DFT results

1. Pd6Ag3Te (P21/m): DFT-r2SCAN ΔH_f -0.15 eV per atom
2. Ta2VSe6 (No. 12): r²SCAN+rVV10 ΔH_f -0.93 eV per atom
3. La3AlGe3 (No. 44): DFT-r2SCAN ΔH_f -0.85 eV per atom
4. Ti2HgN (No. 194): DFT-r2SCAN ΔH_f -1.15 eV per atom
5. CaGa2SnAs4 (I-42m): r²SCAN+rVV10 ΔH_f -0.41 eV per atom
6. Hf3SiC (No. 63): DFT-r2SCAN ΔH_f -0.87 eV per atom
7. LiHgVO4 (No. 63): r²SCAN+rVV10 ΔH_f -1.94 eV per atom
8. Y2Pt (Pnma): DFT-r2SCAN ΔH_f -1.00 eV per atom
9. Ca4RhAu (No. 15): DFT-r2SCAN ΔH_f -0.52 eV per atom
10. Zr3Pd4Ge4 (No. 71): DFT-r2SCAN ΔH_f -0.80 eV per atom
11. NaGaSnS4 (I-4): DFT-HSE06 ΔH_f -0.80 eV per atom
12. rock-salt HoS: DFT-r2SCAN ΔH_f -2.24 eV per atom
13. MgP4 (No. 14): DFT-r2SCAN ΔH_f -0.40 eV per atom
14. ZrAl2Ge (I4/mmm): r²SCAN+rVV10 ΔH_f -0.49 eV per atom
15. CdZn4Se4S (Imm2): DFT-HSE06 ΔH_f -0.86 eV per atom
16. Ti2Si (No. 140): DFT-r2SCAN ΔH_f -0.71 eV per atom
17. Cs2CrF5 (No. 123): DFT-r2SCAN ΔH_f -3.14 eV per atom
18. LaN2 (No. 15): DFT-r2SCAN ΔH_f -1.05 eV per atom
19. PrInO3 perovskite: r²SCAN+rVV10 ΔH_f -2.81 eV per atom
20. Ba2Zr7O16 (No. 148): DFT-HSE06 ΔH_f -3.50 eV per atom
21. Li3YIn4 (I-4m2): r²SCAN+rVV10 ΔH_f -0.41 eV per atom
22. W7MoSe16 (No. 187): r²SCAN+rVV10 ΔH_f -0.63 eV per atom
23. Cd3PI3 (No. 36): DFT-r2SCAN ΔH_f -0.54 eV per atom
24. Y6C3Te2 (No. 12): DFT-r2SCAN ΔH_f -0.92 eV per atom